Formula  Symmetry  Method  Formation energy [eV per atom]
RuNiSn$_4$  R$\bar{3}$m, no. 166  r²SCAN+rVV10  -0.14